| crystal | space group | functional | remark | highest optical phonon frequency at Γ [cm⁻¹] |
|---|---|---|---|---|
| InScS$_2$ | R-3m | optB88-vdW | without LO-TO splitting | 310 |